Computed values

Crystal; Symmetry; System; Functional; Result
FeNi3B4; Pm, no. 6; V_Fe (q = 0), 32-atom host supercell; PBEsol; "electronic density of states near the Fermi level (within about 0.4 eV) 0.397 states/eV per atom; spin polarization around the Fermi energy -2.91 %; cell spin magnetic moment 0.981 μ_B; largest local magnetic moment (spin contribution) 0.544 μ_B"
Si5C; Imm2, no. 44; V_Si (q = 0) (next to 1 C), 30-atom host supercell; PBE+D3(BJ); electronic density of states near the Fermi level (within about 0.4 eV) 0.174 states/eV per atom
Nb5Se4; I4/m, no. 87; Nb_Se (q = 0), 27-atom host supercell; LAK; electronic density of states near the Fermi level (within about 0.4 eV) 0.483 states/eV per atom
WMoGe2Si2; P4mm, no. 99; Ga_Ge (next to 1 Mo, 5 Si and 4 W), 6.25% Ga doping; PBEsol; electronic density of states near the Fermi level (within about 0.4 eV) 0.197 states/eV per atom
HfZr3CN3; R3m, no. 160; Sc_Zr (site 2 of 3), substituted fraction x = 1/12; PBEsol; electronic density of states near the Fermi level (within about 0.4 eV) 0.284 states/eV per atom
ScZrCu2; P4/mmm, no. 123; V_Sc (q = 0), 32-atom host supercell; PBEsol; electronic density of states near the Fermi level (within about 0.4 eV) 0.991 states/eV per atom
CaZn2Sb2; P-3m1, no. 164; V_Ca (q = 0), 30-atom host supercell; PBE; electronic density of states near the Fermi level (within about 0.4 eV) 0.213 states/eV per atom
Ni2TlSe2; I4/mmm, no. 139; Br_Se, substituted fraction x = 1/10; PBE; electronic density of states near the Fermi level (within about 0.4 eV) 0.720 states/eV per atom
anti-NiAs-type NbN; -; -; PBEsol; electronic density of states near the Fermi level (within about 0.4 eV) 0.206 states/eV per atom
Hf5CN4; Immm, no. 71; Cl_N (site 2 of 2), 12.5% Cl doping; PW91; electronic density of states near the Fermi level (within about 0.4 eV) 0.285 states/eV per atom
Bi3Se4; R-3m; neutral Bi-on-Se antisite (3-fold site), 28-atom cell; PBE+D3(BJ); electronic density of states near the Fermi level (within about 0.4 eV) 0.278 states/eV per atom
Si2CGe; P3m1, no. 156; P_Ge (site 2 of 3), substituted fraction x = 1/9; LDA; electronic density of states near the Fermi level (within about 0.4 eV) 0.199 states/eV per atom
Hf2CN; R-3m, no. 166; N_C (q = 0), 52-atom host supercell; r²SCAN; electronic density of states near the Fermi level (within about 0.4 eV) 0.207 states/eV per atom
Ru2Ni; P-3m1, no. 164; Ag_Ni, 11.1% Ag doping; PBE; electronic density of states near the Fermi level (within about 0.4 eV) 1.280 states/eV per atom
HfRhSi; P-62m, no. 189; -; PBEsol; electronic density of states near the Fermi level (within about 0.4 eV) 0.546 states/eV per atom
Ag3AsO4; P-43n, no. 218; -; LDA; electronic density of states near the Fermi level (within about 0.4 eV) 0.300 states/eV per atom